Simulation summary

Calculations on Ni2Co2MgY (011) (Imm2) with r2SCAN meta-GGA yield a γ_surf of 1.74 J m-2.
Calculations on N_{i} in Nb5N6 (P63/mcm) with r2SCAN meta-GGA yield a single-atom nitrogen binding energy in the host of -3.43 eV, a relaxation volume of one N interstitial of 7.8 Å3 and a change in total magnetic moment of the cell on adding one N atom of 0.00 Bohr magnetons.
With HSE06 hybrid DFT, we obtain for LiGeSbO5 (Cc) a calculated band gap E_g of 4.32 eV.
Calculations on Ir4Fe (I4/m) with r2SCAN meta-GGA yield an rms Fermi velocity of 3.15 10⁵ m/s, an unscreened plasma frequency along a of 3.59 eV, a plasma frequency along the b axis of 3.59 eV and a ħω_p,c of 3.85 eV.
With r2SCAN meta-GGA, we obtain for AuMn7N2 (P4/mmm) a formation enthalpy of -0.41 eV/atom.
Calculations on CoTa8Ti7C16 (P-1) with r2SCAN meta-GGA yield a density ρ of 9.99 g/cm3, a decomposition energy (negative if stable) of 92 meV/atom, a crystal binding energy relative to isolated atoms of 7.72 eV/atom and a density of states at the Fermi level of 0.29 per eV per atom.
With r²SCAN+rVV10, we obtain for Bi2Sr3Se6 (R-3m) a shear modulus G of 24 GPa and an E of 60 GPa.
Calculations on Cr12PbBa17S36 (111) (C2) with r2SCAN meta-GGA (remark: may be polar) yield a γ_surf of 0.68 J m-2.